1. a single Hf adatom at a close-packed step of Au(100): r²SCAN+rVV10 (remark: this method missed its lab check on metal adatoms; one such structure, met by chance) adsorption energy from the free atom, once it has entered or rearranged the surface -8.445 eV
2. aluminium (Al) (Fm-3m), bound vacancy–iodine pair, vacancies in thermal equilibrium, I2 partial pressure of 1 bar, neglecting compound formation: DFT (r2SCAN) (remark: not checked against measurements) log10 of the solubility in I atoms per host atom (100 °C) -49.2, log10 of the solubility in I atoms per host atom (400 °C) -29.2, log10 of the solubility in I atoms per host atom (800 °C) -19.9